Computed values

alpha-Al2O3 (R-3c), C on O's site next to Ca on Al's site, charge -1, spin 1, about C1 symmetry, nucleus: O with 4 Al at 1.85 to 2.01 Å, 2.63 Å from the atom with the most spin by DFT-HSE06 => net p spin on the atom (in its PAW sphere) 0.036 electrons
monoclinic HfO2 (P21/c), Tc on Hf's site, charge -1, spin 1, about C1 symmetry, nucleus: O with 3 Hf at 2.08 to 2.13 Å, 2.66 Å from the atom with the most spin by DFT-HSE06 => net p spin on the atom (in its PAW sphere) 0.027 electrons
monoclinic O$_{2}$Zr (P2$_{1}$/c), pair made of a substitutional silicon impurity at the zirconium site and a vacancy on the oxygen sublattice, charge +1, spin 1/2, on the O site with 3 Zr at a mean 2.09 Å, about C1 symmetry, nucleus: O with 3 Zr at 2.05 to 2.13 Å, 3.49 Å from the atom with the most spin by DFT-HSE06 (remark: this charge is never the stable one) => net p spin on the atom (in its PAW sphere) 0.013 electrons